DFT results

With DFT-PBEsol, we obtain for the (11-20) surface of trigonal Co2Cu4NiPt (P3m1, #156) (thickness t = 3.8 Å) a work function of 4.79 eV.

With DFT-HSE06, we obtain for the (110) surface of Nb2WMo (P4/mmm) (6.8 Å film) a work function of 4.73 eV.

Calculations on the (11-20) surface of CrMo3C2N2 (P3m1) (5.6 Å film) with DFT-r2SCAN yield a work function of 4.17 eV.

With BEEF-vdW, we obtain for a (101)-cut slab of Al3PtRu2 (t_film ≈ 11 Å, surface ∥ parent {310}_cubic) a work function of 4.13 eV.

With DFT-PBEsol, we obtain for the (001) surface of monoclinic pentamagnesium digallide (C2/c, #15) (thickness t = 6.8 Å) a work function of 3.85 eV.

With DFT-PBEsol, we obtain for the (001) surface of Lu2Pt (Pnma) (12.7 Å film) a work function of 3.05 eV.

Calculations on the (11-20) surface of trigonal CHfNTa (P3m1, #156) (thickness t = 4.6 Å) with EV93 yield a work function of 3.47 eV.

With DFT-HSE06, we obtain for the (001) surface of tetragonal Mn4NbP2 (P4_2/mnm, #136) (thickness t = 5.4 Å) a work function of 4.45 eV.

Calculations on a (0001)-cut slab of Ni2Sn3 (thickness ≈ 11 Å, Co substituted for the outermost Ni) with DFT-PBEsol yield a work function of 4.03 eV.

Calculations on the (11-20) surface of hexagonal thorium disilicide (P6/mmm, #191) (thickness t = 12.3 Å) with DFT-PBEsol yield a work function of 3.73 eV.

With DFT-PBEsol, we obtain for the (001) surface of monoclinic Ni7Zr2 (C2/m, #12) (thickness t = 17.9 Å) a work function of 4.94 eV.

Calculations on the (001) surface of TaVB3 (Cmcm) (9.1 Å film) with DFT-r2SCAN yield a work function of 4.60 eV.